1. YAG (Y3Al5O12) (Ia-3d), Cu replacing Y (Cu_{Y}): r2SCAN with HSE06 band edges full width at half maximum of the emission band at 300 K for hole capture at charge -2 0.67 eV
2. Sr2MgH6 (P-3m1), Cu replacing Mg (Cu_{Mg}): r2SCAN with HSE06 band edges (remark: further charges may be stable) full width at half maximum of the emission band at 300 K for hole capture at charge -1 0.69 eV
3. Sr3B2S6 (C2/c), S-on-B antisite (S_{B}): r2SCAN with HSE06 band edges PL FWHM (300 K, electron capture, initial charge 0) 0.50 eV
4. stibiocolumbite (NbSbO4), W replacing Nb (W_{Nb}): r2SCAN with HSE06 band edges (remark: further charges may be stable) full width at half maximum of the emission band at 300 K for hole capture at charge 0 0.54 eV
5. Mg3ZnO4 (Cmmm), native O interstitial (O_{i}): r2SCAN with HSE06 band edges full width at half maximum of the emission band at 300 K for hole capture at charge -2 0.79 eV
6. CaSc2TiO6 (R3), vacant O site (Va_{O}), 9b site (0.08, 0.71, 0.28): r2SCAN with HSE06 band edges (remark: further charges may be stable) full width at half maximum of the emission band at 300 K for hole capture at charge +1 0.64 eV
7. olivine-type Mg2SnS4, Al replacing Sn (Al_{Sn}): r2SCAN with HSE06 band edges PL FWHM (300 K, electron capture, initial charge 0) 0.48 eV
8. NaYRuH6 (F-43m), Zr on Y's site: r2SCAN with HSE06 band edges full width at half maximum of the emission band at 300 K for hole capture at charge 0 0.42 eV